Simulation summary

* Li2SiSeS2 [Cmc21]: DFT (r2SCAN) average Bader volume of Li 3.8 Å3, average Bader volume of Si 7.0 Å3, average Bader volume of Se 35.8 Å3, average Bader volume of S 37.0 Å3
* triclinic Ni$_4$Pt$_2$Ga [P1]: DFT (r2SCAN) average Bader volume of Ni 10.8 Å3, average Bader volume of Pt 16.7 Å3, average Bader volume of Ga 10.7 Å3
* FeNi12Zn3 [P4/mmm]: DFT (r2SCAN) average Bader volume of Fe 10.0 Å3, average Bader volume of Ni 11.2 Å3, average Bader volume of Zn 10.4 Å3
* cubic YMgNiZn [F$\bar{4}$3m]: DFT (r2SCAN) average Bader volume of Y 15.6 Å3, average Bader volume of Mg 6.5 Å3, average Bader volume of Ni 25.4 Å3, average Bader volume of Zn 25.1 Å3
* rhombohedral CrSnO$_2$ [R$\bar{3}$m]: r²SCAN+U average Bader volume of Cr 8.1 Å3, average Bader volume of Sn 20.8 Å3, average Bader volume of O 12.2 Å3
* monoclinic Zr$_2$NiCu [Pm]: DFT (r2SCAN) average Bader volume of Zr 15.4 Å3, average Bader volume of Ni 18.9 Å3, average Bader volume of Cu 18.5 Å3
* tetragonal Ru$_2$HfSi [P4/mmm]: DFT (r2SCAN) average Bader volume of Ru 16.9 Å3, average Bader volume of Hf 11.3 Å3, average Bader volume of Si 13.0 Å3
* La2Ag [P4/mmm]: DFT (r2SCAN) average Bader volume of La 30.9 Å3, average Bader volume of Ag 30.9 Å3
* BaCaGa4O8 [Imm2]: DFT (r2SCAN) average Bader volume of Ba 24.6 Å3, average Bader volume of Ca 12.2 Å3, average Bader volume of Ga 8.8 Å3, average Bader volume of O 15.4 Å3
* Ni13Ga9 [C2/m]: DFT (r2SCAN) average Bader volume of Ni 11.7 Å3, average Bader volume of Ga 12.3 Å3
* pyrochlore-type La$_2$Zr$_2$O$_7$: DFT (r2SCAN) average Bader volume of La 18.2 Å3, average Bader volume of Zr 10.2 Å3, average Bader volume of O 14.5 Å3
* trigonal Ba$_2$CuTaS$_6$ [P$\bar{3}$m1]: DFT (r2SCAN) average Bader volume of Ba 26.0 Å3, average Bader volume of Cu 10.0 Å3, average Bader volume of Ta 11.5 Å3, average Bader volume of S 25.6 Å3
* rhombohedral WPd$_2$Au [R$\bar{3}$m]: DFT (r2SCAN) average Bader volume of W 14.7 Å3, average Bader volume of Pd 15.4 Å3, average Bader volume of Au 17.4 Å3
* monoclinic Ag$_3$(O$_2$)F$_2$ [C2/m]: DFT (r2SCAN) average Bader volume of Ag 16.6 Å3, average Bader volume of O 10.8 Å3, average Bader volume of F 11.7 Å3
* Cs3AuF6 [P4/mnc]: DFT (r2SCAN) average Bader volume of Cs 36.3 Å3, average Bader volume of Au 17.7 Å3, average Bader volume of F 16.4 Å3
* C2H6F3NOSi [P21/c]: r²SCAN+rVV10 average Bader volume of N 9.1 Å3, average Bader volume of H 6.0 Å3, average Bader volume of Si 2.6 Å3, average Bader volume of C 9.1 Å3, average Bader volume of O 16.1 Å3, average Bader volume of F 17.0 Å3
* tetragonal SrMo$_2$Ge$_2$C [P4/mmm]: DFT (r2SCAN) average Bader volume of Sr 17.4 Å3, average Bader volume of Mo 15.5 Å3, average Bader volume of Ge 21.5 Å3, average Bader volume of C 12.2 Å3
* orthorhombic MgZn$_2$O$_3$ [Immm]: DFT (r2SCAN) average Bader volume of Mg 4.5 Å3, average Bader volume of Zn 8.5 Å3, average Bader volume of O 12.0 Å3
* Rb2NaAsCl6 [I4/m]: r²SCAN+rVV10 average Bader volume of Rb 28.5 Å3, average Bader volume of Na 8.6 Å3, average Bader volume of As 13.6 Å3, average Bader volume of Cl 32.0 Å3
* monoclinic Tl$_3$Fe$_2$Se$_4$ [C2/m]: r²SCAN+rVV10 average Bader volume of Tl 31.1 Å3, average Bader volume of Fe 12.9 Å3, average Bader volume of Se 30.7 Å3
* monoclinic Cs$_2$Ce$_2$PuSe$_6$ [C2/m]: r²SCAN+rVV10 average Bader volume of Cs 39.3 Å3, average Bader volume of Ce 20.7 Å3, average Bader volume of Pu 21.3 Å3, average Bader volume of Se 39.4 Å3
* trigonal Sr$_3$Fe$_2$GaO$_9$ [P$\bar{3}$m1]: r²SCAN+U average Bader volume of Sr 15.0 Å3, average Bader volume of Fe 6.5 Å3, average Bader volume of Ga 6.6 Å3, average Bader volume of O 11.8 Å3
* orthorhombic Rb$_2$VO(P$_2$O$_7$) [P2$_1$2$_1$2$_1$]: r²SCAN+U average Bader volume of Rb 26.8 Å3, average Bader volume of V 8.2 Å3, average Bader volume of P 2.9 Å3, average Bader volume of O 17.1 Å3
* Y(TeO3)F [P21/m]: DFT (r2SCAN) average Bader volume of Y 12.3 Å3, average Bader volume of Te 24.2 Å3, average Bader volume of O 17.1 Å3, average Bader volume of F 18.2 Å3
* trigonal YAu$_2$ZnGa$_2$ [P$\bar{3}$m1]: DFT (r2SCAN) average Bader volume of Y 15.9 Å3, average Bader volume of Au 24.7 Å3, average Bader volume of Zn 13.4 Å3, average Bader volume of Ga 16.5 Å3
* monoclinic Li$_4$HfVO$_6$ [C2]: r²SCAN+U average Bader volume of Li 3.0 Å3, average Bader volume of Hf 9.7 Å3, average Bader volume of V 6.8 Å3, average Bader volume of O 13.9 Å3
* orthorhombic ScMgZn$_2$ [Cmcm]: DFT (r2SCAN) average Bader volume of Sc 12.5 Å3, average Bader volume of Mg 6.5 Å3, average Bader volume of Zn 26.0 Å3
* triclinic TaV$_3$Mo$_6$ [P$\bar{1}$]: DFT (r2SCAN) average Bader volume of Ta 15.9 Å3, average Bader volume of V 11.5 Å3, average Bader volume of Mo 16.8 Å3
* YRuZn [Imma]: DFT (r2SCAN) average Bader volume of Y 15.4 Å3, average Bader volume of Ru 22.1 Å3, average Bader volume of Zn 16.1 Å3
* hexagonal Ca$_2$La$_3$Bi$_3$ [P6$_3$/mcm]: r²SCAN+rVV10 average Bader volume of Ca 15.8 Å3, average Bader volume of La 29.9 Å3, average Bader volume of Bi 46.4 Å3
* monoclinic Ag$_3$F$_5$ [C2/m]: DFT (r2SCAN) average Bader volume of Ag 17.3 Å3, average Bader volume of F 13.5 Å3
* full-Heusler Fe$_2$VGe: DFT (r2SCAN) average Bader volume of Fe 11.7 Å3, average Bader volume of V 9.7 Å3, average Bader volume of Ge 14.3 Å3